Simulation summary

compound; space group; system; experiment; theory; remark; result
RbNCO; R3m, No. 160; -; -; HSE06+BSE; -; "binding energy E_b of the lowest-energy direct exciton 2.313 eV; photon energy of the first optically allowed exciton resonance 3.563 eV; refractive index at 589 nm including excitonic effects 1.549"
CsRb2AsF6; R3; on the lattice of CsRb2SbF6; -; HSE06+BSE; -; "binding energy E_b of the lowest-energy direct exciton 1.873 eV; photon energy of the first optically allowed exciton resonance 4.357 eV; refractive index at 589 nm including excitonic effects 1.617"
CsHO; Cmc21; +3% biaxial strain in the (001) plane, other dimensions held; -; G0W0+BSE; -; "binding energy E_b of the lowest-energy direct exciton 0.741 eV; refractive index at 589 nm including excitonic effects 1.744"
KAcSeTe; R3m, No. 160; -; -; HSE06+BSE; -; "binding energy E_b of the lowest-energy direct exciton 0.435 eV; photon energy of the first optically allowed exciton resonance 2.702 eV; refractive index at 589 nm including excitonic effects 2.729"
CaAl2SiGeO8; P3; -; CaAl2SiGeO8 (phase not stated): refractive index = 1.608 (at 589 nm, least principal value); G0W0+BSE; -; "binding energy E_b of the lowest-energy direct exciton 1.067 eV; photon energy of the first optically allowed exciton resonance 6.447 eV; refractive index at 589 nm including excitonic effects 1.640"
SnH4; I-43m, No. 217; -; -; HSE06+BSE; -; "binding energy E_b of the lowest-energy direct exciton 1.424 eV; photon energy of the first optically allowed exciton resonance 5.669 eV; refractive index at 589 nm including excitonic effects 1.829"
H5NBr2; Imm2, No. 44; P = 2 GPa; -; HSE06+BSE; -; "binding energy E_b of the lowest-energy direct exciton 0.965 eV; photon energy of the first optically allowed exciton resonance 5.068 eV; refractive index at 589 nm including excitonic effects 1.881"
Ta2O5; Cmmm, No. 65; +1.8% [100]/[010] shear strain; unstrained Ta2O5 (phase not stated): refractive index = 2.24 (single crystal, at 514.5 nm); HSE06+BSE; -; "binding energy E_b of the lowest-energy direct exciton 0.458 eV; refractive index at 589 nm including excitonic effects 2.333"
K3LuBr6; C2/m; -; -; HSE06+BSE; doubtful; "binding energy E_b of the lowest-energy direct exciton 1.256 eV; photon energy of the first optically allowed exciton resonance 4.506 eV; refractive index at 589 nm including excitonic effects 1.891"
α-Li2O; -; biaxial ε_∥ = +2.4%, (110) plane; unstrained Li2O (Fm-3m): refractive index = 1.64 (at 590 nm); HSE06+BSE; -; "binding energy E_b of the lowest-energy direct exciton 0.924 eV; photon energy of the first optically allowed exciton resonance 5.883 eV; refractive index at 589 nm including excitonic effects 1.820"
AlB4N5; I-4m2, No. 119; (001) plane strained biaxially by -2.25%, remaining dimensions unchanged; -; HSE06+BSE; -; "binding energy E_b of the lowest-energy direct exciton 0.390 eV; refractive index at 589 nm including excitonic effects 2.138"
h-BN; -; +1.5% axial strain in the [1-100] direction; "unstrained BN (3-coordinated, P63/mmc): refractive index = 1.952 (at 589 nm, mean over crystal directions); unstrained BN (hBN, P63/mmc): exciton binding energy = 149 meV, or 0.149 eV (single crystal, optical absorption and cathodoluminescence)"; G0W0+BSE; -; "binding energy E_b of the lowest-energy direct exciton 0.832 eV; photon energy of the first optically allowed exciton resonance 5.704 eV; refractive index at 589 nm including excitonic effects 2.119"
hexagonal LiO; P6_3/mmc, No. 194; (11-20) plane strained biaxially by +2%, remaining dimensions unchanged; -; HSE06+BSE; -; binding energy E_b of the lowest-energy direct exciton 2.567 eV
MgYScHfO6; R3; -3.6% biaxial strain in the (0001) plane; -; HSE06+BSE; -; "binding energy E_b of the lowest-energy direct exciton 0.898 eV; photon energy of the first optically allowed exciton resonance 5.522 eV; refractive index at 589 nm including excitonic effects 2.084"
Lu2SiO5; I41/amd; -; Lu2SiO5 (C2/c): refractive index = 1.82 (mean index); HSE06+BSE; doubtful; "binding energy E_b of the lowest-energy direct exciton 0.894 eV; photon energy of the first optically allowed exciton resonance 4.102 eV; refractive index at 589 nm including excitonic effects 1.827"
CsKPbF6; P3m1, No. 156; -; -; HSE06+BSE; -; "binding energy E_b of the lowest-energy direct exciton 2.953 eV; photon energy of the first optically allowed exciton resonance 3.460 eV; refractive index at 589 nm including excitonic effects 1.612"